At the r²SCAN level, LuPdAs (space group P-62m) shows a net magnetic moment μ of 0.0 μ_B/atom. At the r²SCAN level, hexagonal LaHgCd (space group P-6m2) shows a net magnetic moment μ of 0.1 μ_B/atom. According to r²SCAN, tetragonal YAl3 (space group I4/mmm) has a net magnetic moment μ of 0.0 μ_B/atom. According to r²SCAN+rVV10, LaRh2Ge2 (space group I4/mmm) has a net magnetic moment μ of 0.0 μ_B/atom. At the r²SCAN+D4 level, orthorhombic LuSCl (space group Pmmn) shows a net magnetic moment μ of 0.0 μ_B/atom. According to r²SCAN, orthorhombic La2NI2Cl (space group Ibam) has a net magnetic moment μ of 0.0 μ_B/atom. At the r²SCAN level, orthorhombic HoLuNb2C4 (space group Imma) (remark: 4f moments left out) shows a net magnetic moment μ of 0.0 μ_B/atom. At the r²SCAN level, orthorhombic OsB2 (space group Pmmn) shows a net magnetic moment μ of 0.0 μ_B/atom. At the r²SCAN+rVV10 level, trigonal PdTe3Se2 (space group P-3m1) shows a net magnetic moment μ of 0.0 μ_B/atom. According to r²SCAN+rVV10, orthorhombic Nb9Pd (space group Cmmm) has a net magnetic moment μ of 0.0 μ_B/atom. According to r²SCAN, tetragonal Ca4GeS5 (space group I4) has a net magnetic moment μ of 0.0 μ_B/atom. According to r²SCAN, tetragonal CaSnH (space group P4/nmm) has a net magnetic moment μ of 0.0 μ_B/atom. At the HSE06+D3 level, orthorhombic CdInCl3 (space group Pnma) shows a net magnetic moment μ of 0.0 μ_B/atom. At the HSE level, trigonal CaZn2As2 (space group P-3m1) shows a net magnetic moment μ of 0.0 μ_B/atom. At the r²SCAN level, MgPbSn (space group R3m) shows a net magnetic moment μ of 0.0 μ_B/atom. According to r²SCAN+rVV10, monoclinic ScZrI4 (space group Cm) has a net magnetic moment μ of 0.0 μ_B/atom.